Simulation summary

Formula & Space group & Method & p-type dopability limit above the valence band edge [eV] & Depth of the n-type pinning level below the bottom of the conduction band [eV] \\
\hline
CaHgMo₂O₈ & #82 & the study of doping limits (r²SCAN, against HSE06's band edges) & 1.55 & 0.25 \\
CdIn₂SnN₄ & #31 & the study of doping limits (r²SCAN+rVV10, against HSE06's band edges) & 2.00 & -1.76 \\